[DFT (PBE)] TiVSi4 [Amm2, orthorhombic]: electronic DOS in a window of about ±0.2 eV centered on the Fermi energy = 0.504 states/eV per atom
[DFT (PBEsol)] tungsten disulfide [P6_3/mmc, hexagonal], +3% [11-20] uniaxial strain: calculated E_g = 0.8 eV; vs experimental value: unstrained WS2 (layer-type, P63/mmc): band gap = 1.35 eV
[DFT (PBEsol)] indium(III) iodide, isolated sheet: conduction band minimum below the vacuum level = 4.5 eV
[SevenNet-0 (machine-learned potential)] NbZr4N5 [Immm, orthorhombic]: atomic volume = 12 Å3/atom